Calculated properties

* orthorhombic Ni<sub>5</sub>As (nickel arsenide) in Cmmm: PBEsol N(E) within ~0.2 eV of E<sub>F</sub> 1.347 states/eV per atom, spin polarization P close to the Fermi level -8.60 %, polycrystalline shear modulus in the Voigt-Reuss-Hill approximation 73.87 GPa, Young's modulus E in the Hill approximation 199.1 GPa, highest spin magnetic moment among all atomic sites 0.053 μ_B, Poisson's ratio from the Hill-averaged bulk and shear moduli 0.347
* orthorhombic LaAlOTe<sub>2</sub> in Pca2<sub>1</sub>: PBEsol atomic volume 24 Å^3/atom
* PbPtS3Te in P3m1: r²SCAN-L N(E) within ~0.2 eV of E<sub>F</sub> 0.380 states/eV per atom
* LaTi2Ga2 in I4/mmm: MS-PBEl atomic volume 21 Å^3/atom